| Crystal | System | Method | Remark | Transition level above valence band of 4H-SiC (+2/+1) [eV] |
|---|---|---|---|---|
| C dangling bond (backed by three C, a C on a Si site of the top layer) with P in place of the C near the interface of SiO2 on the polar faces of 4H-SiC (model 4) | depth 1.1 Å in the 4H-SiC, SiO2 on Si-face (0001), interface 1 | DFT-r2SCAN | one site in one model; one charge is only metastable; the same calculation in HSE06 missed its lab check | -0.51 |